formula, space group, system, theory, minimum Mg–Se interatomic distance in charge state 0 [Å], off-center displacement of Mg (charge state 0) [Å], minimum Mg–Se interatomic distance in charge state -1 [Å], off-center displacement of Mg (charge state -1) [Å], minimum Mg–Se interatomic distance in charge state -2 [Å], off-center displacement of Mg (charge state -2) [Å]
cristobalite-like germanium diselenide, "I-42d, No. 122", substitutional Mg on the Ge site (Mg_{Ge}), r2SCAN+rVV10, 2.46, 1.66, 2.51, 0.11, 2.54, 0.02